Computed values

Compound  Space group  System  Functional  Remark  Mean electron effective mass [m_e]
cubic perovskite barium zirconate  -  +1.5% (001) biaxial strain  RPBE  -  0.54
AuReO4  I41/a  -  DFT (LDA)  -  0.52
Si6GeC5  P31m, no. 157  uniaxial strain ε = -3% along [11-20]  LAK  -  0.33
H2TiWO6  R3  -  DFT-PBE  -  0.75
ordered Mg0.2Zn0.8O  R3m, no. 160  under biaxial strain of +1% in the (0001) plane, other dimensions fixed  DFT-PBEsol  -  0.17
AlScIn2N4  Pm, no. 6  -  DFT-PBEsol  -  0.16
B2PN  -  sheet, uniaxial strain ε_xx = +0.8%, x ∥ shortest lattice vector  GFN1-xTB (tight binding)  -  0.56
hexagonal lanthanum oxide  -  +0.75% (10-10) biaxial strain  r²SCAN+D4  doubtful  1.31
HfMg4N4  P-43m, no. 215  -  DFT-PBE  -  0.34
CdSiO3 (cadmium metasilicate)  R32, no. 155  -  DFT-r2SCAN  -  0.29
Sn2OF2  C2/m, no. 12  -1% (001) biaxial strain  DFT (LDA)  -  0.53
ordered Mg0.6Zn0.4O  C2/m, no. 12  uniaxial strain ε = +1.5% along [001]  DFT-PBEsol  -  0.28